DFT results

According to HISS, the Si-O pair (Si_C–Oᵢ) in 4H-silicon carbide (C_h site, net magnetic moment 1 μB when the charge is -1 and 0 μB when it is -2) (remark: one charge is never the lowest (negative U); such values missed their lab check) has a lattice relaxation energy in charge state -1, starting from the relaxed structure of charge state -2 of 0.86 eV, a Huang–Rhys factor for lattice relaxation after the charge-state change -2 → -1, evaluated in charge state -1 of 18, an effective phonon energy at charge -1, -1/-2 configuration coordinate of 46 meV, a lattice relaxation energy in charge state -2, starting from the relaxed structure of charge state -1 of 0.89 eV, a Huang–Rhys factor for lattice relaxation after the charge-state change -1 → -2, evaluated in charge state -2 of 18 and an effective phonon energy at charge -2, -1/-2 configuration coordinate of 47 meV.
At the HISS level, the Ge-H pair (Ge_Si–Hᵢ) in β-silicon nitride in P6₃/m (spin state with total moment 0 μB for defect charge +1 and 1 μB for defect charge 0) (remark: it has rearranged away from the named sites; one charge is never the lowest (negative U); from an extrapolated curve; such values missed their lab check) shows a lattice relaxation energy in charge state 0, starting from the relaxed structure of charge state +1 of 3.07 eV.
At the HISS level, the Si-vacancy pair (SiAs–VAs) in cubic gallium arsenide (spin state with total moment 1 μB for defect charge +1 and 0 μB for defect charge 0) (remark: one charge is never the lowest (negative U); from an extrapolated curve; such values missed their lab check) shows a lattice relaxation energy in charge state +1, starting from the relaxed structure of charge state 0 of 0.89 eV.
At the HISS level, a F substitutional on O (FO) in disilicon dinitride oxide (Si₂N₂O) in Cmc2₁ (total magnetic moment 1 μB for q = 0 and 0 μB for q = -1, metastable configuration at q = 0) (remark: one charge is never the lowest (negative U); it has rearranged away from the named sites; such values missed their lab check) shows a lattice relaxation energy in charge state 0, starting from the relaxed structure of charge state -1 of 2.45 eV and a lattice relaxation energy in charge state -1, starting from the relaxed structure of charge state 0 of 3.34 eV.
At the hybrid DFT (HSE06) level, Ti on Al's site in rhombohedral LaAlO3 in R-3c (net spin 0 μB at charge +1 and 1 μB at charge 0) (remark: such values missed their lab check) shows a lattice relaxation energy in charge state +1, starting from the relaxed structure of charge state 0 of 1.04 eV, a Huang–Rhys factor for lattice relaxation after the charge-state change 0 → +1, evaluated in charge state +1 of 22, an effective phonon energy at charge +1, +1/0 configuration coordinate of 41 meV, a lattice relaxation energy in charge state 0, starting from the relaxed structure of charge state +1 of 1.03 eV, a Huang–Rhys factor for lattice relaxation after the charge-state change +1 → 0, evaluated in charge state 0 of 22 and an effective phonon energy at charge 0, +1/0 configuration coordinate of 41 meV.
According to HISS, the La-Cu pair (La_Hf–Cuᵢ) in monoclinic hafnium oxide in P2₁/c (total magnetic moment 0 μB for q = 0 and 1 μB for q = -1, metastable configuration at q = 0) (remark: one charge is never the lowest (negative U); such values missed their lab check) has a lattice relaxation energy in charge state 0, starting from the relaxed structure of charge state -1 of 1.40 eV, a Huang–Rhys factor for lattice relaxation after the charge-state change -1 → 0, evaluated in charge state 0 of 36, an effective phonon energy at charge 0, 0/-1 configuration coordinate of 34 meV and an effective phonon energy at charge -1, 0/-1 configuration coordinate of 30 meV.
According to HISS, the Ge-vacancy pair (GeAl–VN) in wurtzite aluminum nitride (total magnetic moment 1 μB for q = -1 and 0 μB for q = -2, metastable configuration at q = -1) (remark: one charge is never the lowest (negative U); such values missed their lab check) has a lattice relaxation energy in charge state -1, starting from the relaxed structure of charge state -2 of 1.01 eV, a Huang–Rhys factor for lattice relaxation after the charge-state change -2 → -1, evaluated in charge state -1 of 31, an effective phonon energy at charge -1, -1/-2 configuration coordinate of 28 meV, a lattice relaxation energy in charge state -2, starting from the relaxed structure of charge state -1 of 1.14 eV, a Huang–Rhys factor for lattice relaxation after the charge-state change -1 → -2, evaluated in charge state -2 of 34 and an effective phonon energy at charge -2, -1/-2 configuration coordinate of 29 meV.
According to DD-r2SCAN, the Li-H pair (Li_Ga–Hᵢ) in β-gallium oxide (on Ga bonded to 4 O at 1.84 Å on average, magnetization 1 μB per cell at charge 0 and 0 μB per cell at charge -1) (remark: such values missed their lab check) has a lattice relaxation energy in charge state 0, starting from the relaxed structure of charge state -1 of 1.30 eV, a Huang–Rhys factor for lattice relaxation after the charge-state change -1 → 0, evaluated in charge state 0 of 30, an effective phonon energy at charge 0, 0/-1 configuration coordinate of 38 meV, a lattice relaxation energy in charge state -1, starting from the relaxed structure of charge state 0 of 1.46 eV, a Huang–Rhys factor for lattice relaxation after the charge-state change 0 → -1, evaluated in charge state -1 of 30 and an effective phonon energy at charge -1, 0/-1 configuration coordinate of 44 meV.